CaCd2Sb2 (space group P-3m1), neutral Cd vacancy defect, 30-atom cell
functional: PBEsol
avg. 1NN radial relaxation around the defect (+ outward, − inward): -0.118 Å
largest displacement of a host atom: 0.195 Å

ordered In0.75Al0.25As (010) surface (space group Cm), 6.3 Å film
functional: HSE06@PBE
calculated energy gap: 0.9 eV

CdGeP2 chalcopyrite, substitutional Au impurity at the Cd site, 1 in 8
functional: r2SCAN
substitution energy: 1.0 eV

Si3CGe2 (space group P3m1), neutral Ge vacancy defect (site 2 of 2), 24-atom cell
functional: GFN1-xTB (tight binding)
density of electronic states g(E) within roughly 0.4 eV on either side of the Fermi level: 0.303 states/eV per atom